First-principles data

formula & symmetry & case & method & remark & shortest Bi–neighbor distance in the first coordination shell [angstrom] & longest Bi–X distance (X = first-shell neighbor) [angstrom] \\
\hline
Sb4Bi3Br3 & C2/m & - & GGA-PBE & - & 2.838 & 3.235 \\
BiAsSb6Se12 & Pm & - & PBE+D3(BJ) & - & 2.892 & 2.972 \\
In$_{2}$SbBi & P2$_{1}$/m & - & GGA-PBEsol & - & 3.091 & 3.106 \\
parkerite-type Pd$_{3}$Bi$_{2}$Se$_{2}$ & - & - & GGA-PBEsol & - & 2.769 & 3.057 \\
BiAlO$_{3}$ & R3m & +1.2% biaxial strain parallel to (0001) & r²SCAN & doubtful & 2.249 & 2.249 \\
kyawthuite (BiSbO4) & C2/c & - & GGA-PBEsol & - & 2.173 & 2.311 \\